Computed values

GaAs [F-43m], in biaxial tension in (100), equal strains in the plane, free along its normal by HSE06 on r2SCAN geometries (remark: not checked against measurements; a rough estimate, from a coarse k-mesh) → ideal biaxial strength (estimated at r2SCAN's peak strain) 12.0 GPa
Al2O3 [R-3c, no. 167], corundum structure, equibiaxial tensile strain in the (11-20) plane, out-of-plane stress relaxed by HSE06 on r2SCAN geometries (remark: not checked against measurements; in r2SCAN an instability sets in before the peak) → ideal biaxial strength (estimated at r2SCAN's peak strain) 33.0 GPa
SiO2 [P3121, no. 152], α-quartz type, equibiaxial tensile strain in the (10-10) plane, relaxed along the plane normal by r2SCAN (remark: not checked against measurements; the crystal gives way abruptly) → ideal biaxial strength (first peak of the true stress) 35.5 GPa, engineering biaxial strain at the peak stress 22.5 %
TaN [P-6m2, no. 187], WC structure, (10-10) biaxial tension, equal in-plane strains, zero out-of-plane normal stress by PBEsol (remark: not checked against measurements) → ideal biaxial strength (first peak of the true stress) 59.1 GPa, engineering biaxial strain at the peak stress 16 %
NiSi [Pnma], MnP-type structure, axes b < a < c, in biaxial tension in (100), equal strains in the plane, free along its normal by RPBE (remark: not checked against measurements; not well converged with the k-mesh, so an early peak may not be real) → ideal biaxial strength (first peak of the true stress) 11.5 GPa, engineering biaxial strain at the peak stress 7 %
AlN [P63mc], wurtzite structure, in biaxial tension in (10-10), equal strains in the plane, free along its normal by RPBE (remark: not checked against measurements) → ideal biaxial strength (first peak of the true stress) 34.9 GPa, engineering biaxial strain at the peak stress 16 %
LiTaO3 [R3c, no. 161], LiNbO3 structure, (10-10) biaxial tension, equal in-plane strains, zero out-of-plane normal stress by r2SCAN (remark: not checked against measurements; in r2SCAN an instability sets in before the peak) → ideal biaxial strength (first peak of the true stress) 13.4 GPa, engineering biaxial strain at the peak stress 8 %, ratio of the ideal strength to the biaxial modulus 0.043
Ta [Im-3m], in biaxial tension in (100), equal strains in the plane, free along its normal by PBEsol (remark: not checked against measurements; the functionals may not fail in the same way; a finer k-mesh gives an earlier, lower first peak) → ideal biaxial strength (first peak of the true stress) 22.6 GPa, engineering biaxial strain at the peak stress 14 %
Mo [Im-3m], in biaxial tension in (111), equal strains in the plane, free along its normal by r2SCAN (remark: not checked against measurements; in r2SCAN an instability sets in before the peak) → ideal biaxial strength (first peak of the true stress) 39.5 GPa, engineering biaxial strain at the peak stress 18 %, ratio of the ideal strength to the biaxial modulus 0.098
Ga2O3 [C2/m, no. 12], β-Ga2O3 prototype, lattice parameters b < c < a, monoclinic angle β = 104°, equal biaxial tensile strains in (001), σ_⊥ = 0 by r2SCAN (remark: not checked against measurements; in r2SCAN an instability sets in before the peak) → ideal biaxial strength (first peak of the true stress) 27.7 GPa, engineering biaxial strain at the peak stress 10 %, ratio of the ideal strength to the biaxial modulus 0.075
Ge [Fd-3m], in biaxial tension in (111), equal strains in the plane, free along its normal by PBEsol (remark: not checked against measurements) → ideal biaxial strength (first peak of the true stress) 12.1 GPa, engineering biaxial strain at the peak stress 20 %
SiC [P63mc, no. 186], 4H polytype, (0001) biaxial tension, equal in-plane strains, zero stress normal to the plane by r2SCAN (remark: not checked against measurements) → ideal biaxial strength (first peak of the true stress) 48.7 GPa, engineering biaxial strain at the peak stress 20 %, ratio of the ideal strength to the biaxial modulus 0.078
LiNbO3 [R3c, no. 161], LiNbO3 structure, (10-10) biaxial tension, equal in-plane strains, zero out-of-plane normal stress by HSE06 on r2SCAN geometries (remark: not checked against measurements) → ideal biaxial strength (estimated at r2SCAN's peak strain) 9.16 GPa